Simulation summary

HSE06 hybrid DFT gives the Sn-vacancy pair (Sn_{In}–Va_{Zn}) in monoclinic InGaZnO4 (space group P2/m) (with its cations ordered, on the In site with 6 O neighbours at a mean 2.19 Å, net spin 1 μB at charge 0 and 0 μB at charge -1) (remark: one charge is never the lowest (negative U)) a charge-state transition level (−1/0) referenced to the VBM of 0.85 eV and a charge-state transition level (−1/0) under the CBM of 2.17 eV.

r2SCAN with HSE06 band edges gives Cr on C's site in Si2CN4 (space group Aea2) (remark: less sure for a partly filled d or f shell; the host's gap may be too narrow; this method missed its lab check) a charge-state transition level (−2/−1) referenced to the VBM of 4.20 eV and a charge-state transition level (−2/−1) under the CBM of 1.58 eV.

HSE06 + a hydrogenic model with r2SCAN's band mass predicts that Er on the Hf site in 1T-HfS2 (remark: not checked against measurements; 4f levels left out) has a charge-state transition level (−1/0) referenced to the VBM of 0.03 eV and a charge-state transition level (−1/0) under the CBM of 1.83 eV.

HSE06 hybrid DFT gives Ce on Hf's site in HfSiO4 (space group I41/amd) (remark: less sure for a partly filled d or f shell; the host's gap may be too narrow; not checked against measurements) a charge-state transition level (−1/0) referenced to the VBM of 3.89 eV and a charge-state transition level (−1/0) under the CBM of 3.36 eV.

G0W0@r2SCAN + r2SCAN+rVV10 relaxation energies gives Ba on the Mo site in 2H-MoSe2 (remark: not converged with the cell's size; a doubtful quasiparticle; not checked against measurements) a charge-state transition level (0/+1) referenced to the VBM of 0.20 eV.

DD-r2SCAN gives B at an interstitial site in cubic C (space group Fd-3m) (net spin 0 μB at charge +1 and 1 μB at charge 0, in a metastable form at charge +1) a charge-state transition level (0/+1) referenced to the VBM of 1.18 eV and a charge-state transition level (0/+1) under the CBM of 4.41 eV.

HSE06 hybrid DFT predicts that interstitial Cu in alpha-MoO3 (space group Pnma) (remark: a lower state may be missing; a less sure level; less sure for a partly filled d or f shell; the host's gap is unsure; this method missed its lab check) has a charge-state transition level (+1/+2) referenced to the VBM of 2.28 eV, a charge-state transition level (+1/+2) under the CBM of 1.24 eV, a charge-state transition level (0/+1) referenced to the VBM of 3.20 eV and a charge-state transition level (0/+1) under the CBM of 0.32 eV.

PBEsol on r2SCAN geometries gives interstitial Cr in amorphous InGaZnO4 (mean over cells' lowest sites) (remark: not checked against measurements; a learned potential made the glass; an electronic state is unsure) a charge-state transition level (+3/+4) referenced to the VBM of 0.56 eV.

DD-r2SCAN predicts that Cl on O's site next to Ga on Zr's site in monoclinic ZrO2 (space group P21/c) (in its lowest form at each charge) (remark: not checked against measurements) has a charge-state transition level (−2/0) referenced to the VBM of 5.49 eV, a rate of change with pressure of E_T − E_V for the (0/-2) level of 9 meV/GPa and a pressure coefficient of the (0/-2) transition level relative to the conduction band, as depth below the CBM of -7 meV/GPa.

G0W0@r2SCAN + r2SCAN relaxation energies predicts that Se on the O site in ordered Hf0.5Zr0.5O2 (space group Cmmm) (on the 4j site with 2 Hf + 1 Zr neighbours at a mean 2.10 Å) (remark: an unsure finite-size correction; the host's gap may be too narrow; not converged with the cell's size; not checked against measurements) has a charge-state transition level (+4/+6) referenced to the VBM of 1.54 eV.

r2SCAN with HSE06 band edges predicts that As on the O site in o-HfO2 (space group Pca21) (on the 4a site with 3 Hf + 1 O neighbours at a mean 2.21 Å) (remark: an unsure finite-size correction; the host's gap may be too narrow; this method missed its lab check) has a charge-state transition level (+5/+7) referenced to the VBM of 1.69 eV and a charge-state transition level (+5/+7) under the CBM of 4.39 eV.

DD-PBE0 on r2SCAN geometries predicts that interstitial Ag in amorphous Si2N2O (mean over cells' lowest sites) (remark: not checked against measurements; a learned potential made the glass; the guest binds to a flaw of the glass in some cells; a charge between them is left out, as it didn't stay on the guest) has a charge-state transition level (−1/+1) referenced to the VBM of 3.47 eV.